ordered BaSrSi0.75Ge0.25 (P-43m, no. 215) by PET-MAD-S 1.6 (machine-learned potential) → average volume per atom 39.7 Å³/atom
Al2RuSc3 (P4/mmm, no. 123), Fe dopant on a Ru site (Fe(Ru)), 1 in every 4 substituted by vdW-DF-cx → density of states within about 0.4 eV of the Fermi energy 0.426 states/eV per atom
O5Ti4 (I4/m, no. 87), Br dopant on an O site (Br(O)) (4-fold site), 1 in every 20 substituted by DFT-PBEsol → ΔE_sub 5.66 eV
CrSeBr (P3m1), sheet, 2 layers by r2SCAN+rVV10 → max. atomic spin moment m_s 3.082 Bohr magnetons, orbital part of the moment on the most strongly magnetic element 0.005 Bohr magnetons
Mg15Si (P-6m2, no. 187), neutral vacant Mg site (Va(Mg)) (site 5 of 5), Si-rich case, periodic cell with 48 atoms by DFT (LDA) (remark: doubtful: it includes the strain energy of another functional's geometry) → formation energy 0.71 eV
Ca3LaO12Ti4 (Pm, no. 6) by WC → density of states within about 0.4 eV of the Fermi energy 0.206 states/eV per atom
AlLa6Sb2 (P-62m, no. 189) by DFT-PBEsol → incompressibility 51 GPa
AsCaZn(010) slab (C2/m, no. 12), 4.2 Å thick film by DFT-r2SCAN → ionization energy 3.14 eV
Ti2Cr2AlGa11 (Fmm2) by DFT-r2SCAN → density of states within about 0.4 eV of the Fermi energy 0.315 states/eV per atom, degree of spin polarisation around E_F -15.73 %, max. atomic spin moment m_s 2.877 Bohr magnetons
B6Ni3Y2(010) slab (Cmmm, no. 65), 8.6 Å thick film by DFT-r2SCAN → electron work function 3.28 eV
CuNb3Ru4 (I4/mmm, no. 139), neutral vacant Nb site (Va(Nb)) (8-fold site), 32-atom cell, chemical potentials of the pure elements by r2SCAN+D3(BJ) → formation energy 3.52 eV
Co7Cu (R-3m, no. 166) by r2SCAN+rVV10 → density of states within about 0.4 eV of the Fermi energy 0.725 states/eV per atom, degree of spin polarisation around E_F -64.40 %, max. atomic spin moment m_s 1.916 Bohr magnetons
Ge6Nb2Ta (C222, no. 21) by DFT-HSE06 → enthalpy of formation -0.37 eV/atom
CrNbS5 (P21/m, no. 11), 2D form, 1 monolayer by DFT-PBEsol → electron work function 5.00 eV
ordered Cd0.2Hg0.4Zn0.4Te (I-4m2, no. 119) by PET-OMAD-S (machine-learned potential) (remark: without LO-TO splitting) → highest optical phonon frequency at Γ 184 cm^-1
CaInZn (Pnma, no. 62), Si dopant on an In site (Si(In)), 1 in every 8 substituted by DFT-r2SCAN → lattice parameter a 7.457 Å, b lattice parameter 4.637 Å, unit-cell edge length c 8.025 Å, ⟨d⟩ from the doped site to its 10 NNs 3.009 Å, relative change in volume per atom -2.160 %